Calculations on Cu2CdSiS3Te [Cm] with MVS yield a CBM effective mass of 0.26 m0.
Calculations on As2S3 [Pnma] with r2SCAN+D3(BJ) yield a CBM effective mass of 0.36 m0.
With WC, we obtain for BeTe [F-43m] a CBM effective mass of 0.35 m0.
Calculations on orthorhombic tridymite (SiO2) [C222_1] with WC yield a CBM effective mass of 1.19 m0. As measured, SiO2 (amorphous) has an electron mass of 0.5 m_e (film, tunnelling effective mass, thermally grown thin oxide, Fowler-Nordheim tunnelling).
With DFT-LDA, we obtain for C2N2S2Se [Pnma] (at 1 GPa) a CBM effective mass of 0.66 m0.
Calculations on Ba2PbZr3O9 [C2] (+1.2% biaxial strain in the (100) plane) with DFT (PBEsol) yield a CBM effective mass of 0.64 m0.
Calculations on C10H8I2N2Ni [C2/c] (fixed C10H8I2N2Pt cell) with TASK (remark: doubtful) yield a CBM effective mass of 3.99 m0.
Calculations on C22H32Se4 [P-1] with SCAN+rVV10 (remark: doubtful) yield a CBM effective mass of 5.68 m0.
With DFT (r2SCAN), we obtain for LaScAg2Cd2Sb4 [P3m1] (remark: doubtful: the gap is so narrow that the bands may be inverted) a CBM effective mass of 0.42 m0.
Calculations on AgAuZnSiS4 [I-4] with hybrid DFT (HSE06) yield a CBM effective mass of 0.21 m0.
With DFT (PBEsol), we obtain for CdZnS2 [P3m1] a CBM effective mass of 0.14 m0.
With DFT (r2SCAN), we obtain for Li2CN2 [I4/mmm] (under biaxial strain of +0.5% in the (001) plane) a CBM effective mass of 0.74 m0.
With optB88-vdW, we obtain for M'-type YTaO4 (sheared by +2.4% between the [010] and [001] axes) a CBM effective mass of 1.72 m0.
Calculations on NaPb4Ta3O12 [Im-3m] (on the lattice of NaBa4Ta3O12) with DFT (PBEsol) yield a CBM effective mass of 0.26 m0.
With r2SCAN+D3(BJ), we obtain for C8H6N2O2S4 [P-1] a CBM effective mass of 0.99 m0.
Calculations on C2H8N6NiS2 [P2_1/c] (under 4 GPa) with MGGAC (remark: doubtful) yield a CBM effective mass of 5.26 m0.
With hybrid DFT (HSE06), we obtain for Ba2TlNbO6 [R-3] a CBM effective mass of 0.35 m0.
With HISS, we obtain for InGa6As7 [R3] (fixed InGa6P7 cell) a CBM effective mass of 0.33 m0.
Calculations on Ba2SiO4 [P2_1/m] (under biaxial strain of -1.2% in the (100) plane) with DFT (PBEsol) yield a CBM effective mass of 0.43 m0.
With DFT (PBEsol), we obtain for In5AlAs2P4 [P1] (under biaxial strain of -0.5% in the (010) plane) a CBM effective mass of 0.06 m0.
Calculations on C2I4O2Pt2 [C2/c] with HSE06+D3(BJ) (remark: doubtful) yield a CBM effective mass of 1.64 m0.
With SCAN, we obtain for GaAl7As8 [Pmm2] (remark: doubtful) a CBM effective mass of 0.34 m0.
With DFT (PBEsol), we obtain for BaYLiSSe2 [Cmcm] (fixed BaScLiSSe2 cell) a CBM effective mass of 0.41 m0.
Calculations on NaAgGa2Se4 [I-42m] with DFT-LDA yield a CBM effective mass of 0.08 m0.